Computed values

Calculations on the complex formed by a vacancy on the Zr sublattice and a vacancy on the O sublattice in HfZrO4 in #7 (at an O site coordinated by 1 Hf and 2 Zr (mean distance 2.11 Å), magnetic moment 1 μB in charge state -1 and 0 μB in charge state -2) with r2SCAN + one-dimensional multiphonon theory with HSE06 coupling (remark: one charge is never the lowest (negative U); the carrier changes its orbital on the way; the host also self-traps holes; from an extrapolated curve; near or past the s-wave limit, so it only shows fast capture; such values missed their lab check badly, and real capture can be far faster) yield a direct multiphonon hole capture cross-section at room temperature, charge state -2 of 1.3e-13 cm².
With r2SCAN + one-dimensional multiphonon theory with HSE06 coupling, we obtain for Sn on Ga's site next to interstitial H in wurtzite GaN in P63mc (net spin 0 μB at charge +2 and 1 μB at charge +1, in a metastable form at charge +2) (remark: one charge is never the lowest (negative U); the pair isn't bound at some charges; one vibration describes it poorly; from an extrapolated curve; other routes probably dominate; such values missed their lab check badly, and real capture can be far faster) a direct NMP electron capture cross section, 300 K, charge state +2 of 2.5e-17 cm².
Calculations on the complex formed by a vacancy on the Si sublattice and Cl replacing C in 4H-SiC (on a hexagonal C lattice site and a quasi-cubic Si lattice site, total spin moment 2 μB in the +1 charge state and 1 μB in the 0 charge state) with HISS + one-dimensional multiphonon theory with HSE06 coupling (remark: the spin is unsure; from an extrapolated curve; other routes probably dominate; such values missed their lab check badly, and real capture can be far faster) yield a direct NMP electron capture cross section, 300 K, charge state +1 of 8.7e-22 cm² and a direct multiphonon hole capture cross-section at room temperature, charge state 0 of 1.2e-22 cm².
Calculations on Si on Hf's site next to interstitial H in monoclinic HfO2 in P21/c (net spin 0 μB at charge +1 and 1 μB at charge 0) with DD-r2SCAN + one-dimensional multiphonon theory with HSE06 coupling (remark: one charge is never the lowest (negative U); one vibration describes it poorly; from an extrapolated curve; other routes probably dominate; such values missed their lab check badly, and real capture can be far faster) yield a direct NMP electron capture cross section, 300 K, charge state +1 of 2e-16 cm².
With r2SCAN + one-dimensional multiphonon theory with HSE06 coupling, we obtain for the complex formed by a Li interstitial and Mg replacing Si in α-quartz SiO2 in #154 (overall spin moment 1 μB when the defect charge is +2, 2 μB when it is +1, metastable arrangement when it is +1) (remark: it has rearranged away from the named sites; the same atoms are lower as another defect; a lower electronic state was found; one vibration describes it poorly; one charge would lose its carrier to a band; from an extrapolated curve; other routes probably dominate; such values missed their lab check badly, and real capture can be far faster) a direct NMP electron capture cross section, 300 K, charge state +2 of 2.2e-18 cm².
Calculations on the complex formed by Li replacing Zn and Al replacing Ga in InGaZnO4 in #10 (ordered cation arrangement, net magnetization 2 μB (q = +1), 1 μB (q = 0)) with DD-r2SCAN + one-dimensional multiphonon theory with HSE06 coupling (remark: the pair isn't bound at some charges; from an extrapolated curve; near or past the s-wave limit, so it only shows fast capture; such values missed their lab check badly, and real capture can be far faster) yield a direct multiphonon hole capture cross-section at room temperature, charge state 0 of 2.4e-14 cm².
With r2SCAN + one-dimensional multiphonon theory with HSE06 coupling, we obtain for antisite As on the Ga sublattice in CuAu-I ordered InGaAs2 (μ_tot(q = +1) = 1 μB, μ_tot(q = 0) = 0 μB) (remark: one charge would lose its carrier to a band; such values missed their lab check badly, and real capture can be far faster) a direct NMP electron capture cross section, 300 K, charge state +1 of 3.9e-15 cm².
With r2SCAN + one-dimensional multiphonon theory with HSE06 coupling, we obtain for P replacing O in β-Ga2O3 (oxygen site having 3 gallium neighbours, mean distance 1.91 Å, excess of spin-up over spin-down worth 1 μB at charge +2 and 0 μB at charge +1, charge +1 relaxed to a metastable form) (remark: one charge is never the lowest (negative U); other routes probably dominate; such values missed their lab check badly, and real capture can be far faster) a direct NMP electron capture cross section, 300 K, charge state +2 of 1.3e-15 cm².